{"compound": "BaZnGa₂Ge", "space_group": "I4̄m2, #119", "method": "BEEF-vdW", "energy of formation [eV/atom]": -0.4}